First-principles data

At the GGA-PBEsol level, atomic oxygen adsorbed on the (111) surface of Co (Fm-3m, No. 225) (O* on the fcc site in the middle of the terrace (CN = 3 to terrace Co), one adsorbate per 7.3 Å step length, non-reconstructed (332) vicinal slab, 11.3 Å terraces, close-packed B-step with a triangular microfacet) shows a z − z(unrelaxed terrace) of 1.18 Å and a closest O-Co contact of 1.83 Å.